crystal & symmetry & method & atomic volume [Å³/atom] \\
\hline
Ti$_2$VIr & Fm-3m, No. 225 & DFT (PBEsol) & 14.4 \\